[HISS] chalcopyrite cadmium tin diarsenide (space group I4̄2d), cell and ions relaxed in r2SCAN+rVV10: calculated smallest direct band-gap energy Eg,dir = 0.57 eV; vs experimental value: band gap 0.26 eV (chalcopyrite, 0 K)
[r2SCAN0] monoclinic silver orthovanadate, r2SCAN-optimized structure: calculated smallest direct band-gap energy Eg,dir = 3.44 eV
[BEEF-vdW] Mn2O3 (space group Pbca): calculated smallest direct band-gap energy Eg,dir = 0.32 eV; vs experimental value: Mn2O3 (ζ, perovskite, P-1): band gap 0.45 eV (direct)
[an optimally tuned hybrid with spin-orbit coupling] CdSc2S4 (space group Fd-3m), on the r2SCAN structure: calculated smallest direct band-gap energy Eg,dir = 2.41 eV; vs experimental value: optical gap 2.3 eV (spinel, optical absorption)
[HSEsol] copper zinc tin selenide (Cu₂ZnSnSe₄) (space group I4̄2m): calculated smallest direct band-gap energy Eg,dir = 0.68 eV; vs experimental value: Cu2ZnSnSe4 (I-4): band gap 1.05 eV (single crystal, electrolyte electroreflectance)
[PBE] BaCuSeF (space group P4/nmm): calculated smallest direct band-gap energy Eg,dir = 1.42 eV; vs experimental value: band gap 3.0 eV (298 K, bulk sample, undoped)
[G0W0 from r2SCAN, plus r2SCAN's shift by spin-orbit coupling] Pb4(BO3)2(SO4) (space group P21/c), on the r2SCAN structure: calculated smallest direct band-gap energy Eg,dir = 4.89 eV; vs experimental value: band gap 4.03 eV (monoclinic)
[PBE0] CsCl-type CsI (space group Pm-3m), on the r2SCAN+rVV10 structure: calculated smallest direct band-gap energy Eg,dir = 5.73 eV; vs experimental value: band gap 6.1 eV (CsCl type, mostly low-temperature values)
[HSE06+D3] Zn₂Te₃O₈ (space group C2/c): calculated smallest direct band-gap energy Eg,dir = 4.84 eV
[r2SCANh] 2H-stannic sulfide, cell and ions relaxed in r2SCAN+rVV10: calculated smallest direct band-gap energy Eg,dir = 2.78 eV; vs experimental value: smallest direct gap 2.88 eV (CdI2 type, single crystal, forbidden direct transitions, optical absorption)
[B3LYP] rocksalt germanium(II) telluride: calculated smallest direct band-gap energy Eg,dir = 1.22 eV
[vdW-DF2] Tl₆SI₄ (space group P4/mnc): calculated smallest direct band-gap energy Eg,dir = 1.78 eV; vs experimental value: band gap 2.04 eV